First-principles data

Mg2HgSe2Te (Cmc21)
functional: WC
calculated min. direct gap: 1.378 eV

KHCl2 (R-3m), same cell size and shape as KHBr2
functional: HISS
calculated band gap: 6.8 eV

NaPuCO5 (P63/mmc)
functional: MVS
highest spin magnetic moment among all atomic sites: 3.266 Bohr magnetons

RbLi2InF6 (R-3)
functional: SevenNet-0 (machine-learned potential)
remark: without LO-TO splitting
highest phonon wavenumber at q = 0 (without LO–TO splitting): 442 1/cm